Calculations on the reaction Ti(N(CH3)2)2(NH2)Cl* → Ti(N(CH3)2)2Cl* + NH2* on N/Ti-terminated TiN(100) with rev-vdW-DF2 yield a Ti-N distance in the transition state (breaking bond) of 3.36 Å, a magnitude of the transition state's imaginary frequency (rigid slab) of 135 cm-1, a net Bader charge on the adsorbate in the transition state of -0.80 e and a zero-point correction to the forward barrier of -0.06 eV.